Simulation summary

Task: estimate the r²SCAN+rVV10 result for the reaction MoO2Cl2 → MoO2Cl* + Cl* at a full inhibitor layer of 3-hexyne (bound by hexyne + H* → C6H11*; 2.5 per nm²) on amorphous HfO2 with 6.7 OH per nm² (1.19 nm² cell) (remark: not checked against measurements; from a constrained structure, not a true saddle; one patch of a glass that a learned potential made; the true top may be higher).
Answer: energy of the transition state with respect to the separated reactants -0.53 eV and change in transition-state energy due to the inhibitor (inhibited − uninhibited, most favorable site on each) 1.21 eV

Q: What does r2SCAN give for a Zn atom (bonded to 3 O and 1 H; to 4 O without the defect; 1.73 Å from the defect) at an O vacancy holding one H (charge +1; as H on metal; the missing O was bonded to 2 Ga and 1 Zn; nearest metals Ga at 1.7 Å, Zn at 1.8 Å, Ga at 2.8 Å, Zn at 3.4 Å and Ga at 3.7 Å) in a-InGaZnO4 at a low density of 5.24 g/cm³ (remark: such values missed their lab check; a learned potential made the glass; the structure isn't a minimum in HSE06; includes a lasting rearrangement of the glass)?
A: The C_Q(⁶⁷Zn) is 29.0 MHz and the quadrupolar asymmetry parameter ηQ is 0.25.

Task: estimate the PBE0-D3(BJ)/SMD//B3LYP-D4 result for the aqueous oxidation of the Si-C bond of Si(OH)3-CH3 (a cluster model of a low-k organosilicate) by peracetic acid (3 further explicit waters, etchant at 1 mol/L, multistep oxidation) (remark: this method missed its lab check; the change with temperature is unreliable).
Answer: log10 of the Eyring rate constant per bond (s⁻¹) at 80 °C and 1 M etchant -9.1

Task: estimate the PBEsol on r²SCAN geometries result for W substituting for Ta in amorphous Cu50Ta50 (mean over sites) (remark: the same calculation in r2SCAN missed its lab check; a learned potential made the glass; some hops don't start from their lowest state; only 2 sites gave a value; sites were chosen for an easy hop of the host's atom).
Answer: Q − Q_self for the vacancy hop, with Ta as the self-diffusing atom (barrier difference less binding) 0.70 eV